Formula; Symmetry; System; experiment; Method; Remark; Result
Hf4InB2P; P-6m2, No. 187; -; -; HSE06 hybrid DFT; -; V/N 17.7 Å³/atom
LaNiAl4Ge2; R-3m, No. 166; +1% biaxial strain in the (0001) plane; -; DFT (PBEsol); -; theoretical bandgap energy 0.00 eV
La6P2SeS3; C2, No. 5; -; -; vdW-DF-C09; doubtful: it includes the strain energy of another functional's geometry; mixing energy relative to La3PSe2 and La3PS2 in the Immm structure 3.238 meV per atom
CrCu8; I4/mmm, No. 139; -; -; r2SCAN meta-GGA; -; net magnetic moment μ 0.48 μB per atom
TeAsCl; P63mc, No. 186; -; -; PET-MAD-S 1.6+D3(BJ) (machine-learned potential); without LO-TO splitting; top zone-centre optical mode 272 1/cm
Sr2Sc2InGa; Imma, No. 74; -; -; LDA (VWN); -; density of states N(E) averaged over approximately EF ± 0.4 eV 0.774 states/eV per atom
Pd5GaSe; P4/mmm, No. 123; -; -; r2SCAN meta-GGA; -; density of states N(E) averaged over approximately EF ± 0.2 eV 0.492 states/eV per atom
Zn3S2Te; I-4m2, No. 119; -0.5% uniaxial strain along [001]; -; DD-RSH-CAM; -; theoretical direct band gap 2.496 eV
FeNi7; Fm-3m, No. 225; -; -; DFT (PBEsol); without LO-TO splitting; top zone-centre optical mode 312 1/cm
FeSi; Pm-3m; +3% biaxial strain in the (001) plane, other dimensions held; -; DFT (PBEsol); -; "strain energy 33.34 meV per atom; mean biaxial stress (tension positive) 16.07 GPa"
In2ScGaN4; R3m, No. 160; -; -; DFT (PBEsol); -; "mass per unit volume 7.267 g/cc; ⟨dNN⟩ 2.236 Å; unit-cell parameter a 3.198 Å; lattice parameter c 30.99 Å; avg. NN distance at the In site (6 neighbors) 2.302 Å"
NaCu2AsTe4; I-42m, No. 121; -; -; HSE06 hybrid DFT; -; V/N 29.8 Å³/atom
SiGeN2; Pmn21; -; -; DFT (PBEsol); -; "isotropic aggregate VP 7.595 km s⁻¹; speed of sound (shear waves, polycrystal) 4.168 km s⁻¹; θD^el 578.8 K"
cesium hydrogen sulfide (CsHS); P21/m, No. 11; -; -; AM05; -; V/N 31.6 Å³/atom
AgSnSb; F-43m; +2.25% uniaxial strain along [001], other dimensions held; -; PET-OMat-S+D3(BJ) (machine-learned potential); without LO-TO splitting; top zone-centre optical mode 111 1/cm
Ag3In2GaO6; C2/m; -; -; HSE06 hybrid DFT; -; theoretical direct band gap 1.797 eV
elemental selenium (Se); R-3, No. 148; -; band gap 1.9 eV (rhombohedral (Se6 rings)); HLE16; -; theoretical bandgap energy 1.58 eV
CoPt3; Pm-3m; -3% biaxial strain in the (001) plane; -; MEAM (force field); without LO-TO splitting; top zone-centre optical mode 226 1/cm
CaCoMnGe2; I-4m2, No. 119; +1% biaxial strain in the (001) plane; -; DFT (PBEsol); -; net magnetic moment μ 0.45 μB per atom
AgInGa4S4Se4; P-42m, No. 111; -; -; evGW0@r2SCAN; -; theoretical bandgap energy 1.58 eV
NaAgS; P4/nmm; -; -; DFT (PBEsol); -; theoretical bandgap energy 0.24 eV
CsTaOI3Br; P1, No. 1; -; -; SevenNet-l3i5+D3(BJ) (machine-learned potential); -; V/N 33.4 Å³/atom
Hf4GaSi; I422; -; -; SevenNet-0 (machine-learned potential); -; V/N 19.3 Å³/atom
Au2AgAl; P4/mmm, No. 123; -; -; PET-MAD-S 1.6 (machine-learned potential); -; "C44 43.09 GPa; polycrystalline Poisson's ratio ν (Hill average) 0.398"
SiWCN; P3m1, No. 156; -; -; PET-OMat-S (machine-learned potential); -; V/N 11.1 Å³/atom
L21 MnCo2Ge; -; -4.5% biaxial strain in the (001) plane; -; r2SCAN meta-GGA; -; V/N 11.1 Å³/atom
In3Al2P5; I-4m2; -; -; r2SCAN meta-GGA; -; total (electronic + ionic) dielectric constant 11.2
Na2AgRhCl6; R3, No. 146; -; -; r2SCAN+D3(BJ); -; V/N 23.7 Å³/atom
CaGaH5; P21, No. 4; -; -; GW (G₀W₀@r2SCAN); -; theoretical bandgap energy 4.29 eV
Ti2PdAg; P4/mmm; -; -; r2SCAN meta-GGA; -; "mass per unit volume 8.025 g/cc; ⟨dNN⟩ 2.771 Å; unit-cell parameter a 2.800 Å; lattice parameter c 8.184 Å; avg. NN distance at the Ti site (14 neighbors) 2.985 Å"
FeIr3; P2/m, No. 10; -; -; DFT-LDA; -; net magnetic moment μ 0.00 μB per atom
Ba3SrAu2O4Br2; Cm, No. 8; on the lattice of Ba3SrAu2O4I2; -; DFT (PBEsol); without LO-TO splitting; top zone-centre optical mode 572 1/cm